First-principles data

## TaRh2Al (P4/mmm), -2% uniaxial strain along [110]
r2SCAN results
average transverse strain: 0.703 %

## La8As4Sb3P (I4/mmm), +1.5% uniaxial strain along [001]
r2SCAN results
average transverse strain: -0.192 %

## rhombohedral BaBiO3 (R-3), -3% uniaxial strain along [0001]
HSE06 results
average transverse strain: 0.806 %

## chalcopyrite AgInSe$_{2}$ (I$\bar{4}$2d), under uniaxial strain of +0.8% in the [001] direction
HSE06 results
average transverse strain: -0.345 %

## corundum-type In$_{2}$O$_{3}$, under uniaxial strain of -3% in the [1$\bar{1}$00] direction
HSE06 results
average transverse strain: 1.092 %

## tetragonal intermetallic VNi (P4/mmm), under uniaxial strain of +1% in the [001] direction
r2SCAN results
average transverse strain: -0.293 %

## ZrTiPd2Cu2Al2 (P-4m2), +2.25% uniaxial strain along [001]
r2SCAN results
average transverse strain: -0.934 %

## NaLiZnO2 (P3m1), -3.6% uniaxial strain along [0001]
HSE06 results
average transverse strain: 0.848 %

## tetragonal AgBa$_{2}$O$_{6}$Sb (I4/m), under uniaxial strain of -2.4% in the [001] direction
HSE06 results
average transverse strain: 0.634 %

## CrFe5Al4 (P4/mmm), +2.25% uniaxial strain along [001]
PBEsol results
average transverse strain: -0.707 %

## Mg3TiRh4 (P4/mmm), +2.4% uniaxial strain along [001]
r2SCAN results
average transverse strain: -0.706 %

## rhombohedral intermetallic PtNi$_{2}$In$_{4}$ (R$\bar{3}$m), under uniaxial strain of -1.5% in the [0001] direction
r2SCAN results
average transverse strain: 0.627 %

## ilmenite-type MgGeO3 (R-3), +0.5% uniaxial strain along [0001]
HSE06 results
average transverse strain: -0.078 %

## In3AlP4 (R-3m), +3% uniaxial strain along [0001]
r2SCAN results
average transverse strain: -0.848 %

## tetragonal PbSn$_{2}$Mg$_{2}$Te$_{5}$ (lead tin magnesium telluride) (I4mm), under uniaxial strain of +1% in the [110] direction
HSE06 results
average transverse strain: -0.088 %

## rhombohedral intermetallic Sc$_{4}$IrNi$_{2}$Zn (R$\bar{3}$m), under uniaxial strain of -1% in the [1$\bar{1}$00] direction
r2SCAN results
average transverse strain: 0.314 %

## trigonal intermetallic Ir$_{7}$RhNi$_{2}$ (P3m1), under uniaxial strain of +3% in the [0001] direction
r2SCAN results
average transverse strain: -0.815 %

## TaP (I41md), -2% uniaxial strain along [001]
r2SCAN results
average transverse strain: 0.511 %

## tetragonal intermetallic Ta$_{2}$Ir (I4/mmm), under uniaxial strain of -2% in the [001] direction
r2SCAN results
average transverse strain: 0.833 %

## UReB3 (P63/mmc), +1.6% uniaxial strain along [11-20]
r2SCAN results
average transverse strain: -0.299 %

## tetragonal intermetallic Ti$_{8}$AgPdZn$_{2}$ (I4/mmm), under uniaxial strain of -0.5% in the [001] direction
r2SCAN results
average transverse strain: 0.211 %

## tetragonal intermetallic Sr$_{2}$Au$_{10}$AlGa (P$\bar{4}$m2), under uniaxial strain of -3% in the [001] direction
r2SCAN results
average transverse strain: 1.058 %

## tetragonal CaCuZn$_{2}$Se$_{4}$ (calcium copper zinc selenide) (I$\bar{4}$2m), under uniaxial strain of +1.2% in the [110] direction
r2SCAN results
average transverse strain: -0.510 %

## trigonal MgZnMo$_{2}$N$_{4}$ (magnesium zinc molybdenum nitride) (P$\bar{3}$m1), under uniaxial strain of -3.6% in the [0001] direction
r2SCAN results
average transverse strain: 0.518 %